Q: What does PBE give for cubic ordered Al<sub>0.25</sub>Ga<sub>0.75</sub>P (P-43m) (remark: doubtful: it includes the strain energy of another functional's geometry)?
A: The energy of mixing ΔE<sub>mix</sub> (reference states: GaP and AlP, both in space group F-43m) is 2.040 meV per atom.

Q: What does GFN1-xTB (tight binding) give for Al3GaP4 (P-43m)?
A: The energy of mixing ΔE<sub>mix</sub> (reference states: GaP and AlP, both in space group F-43m) is -35.36 meV per atom.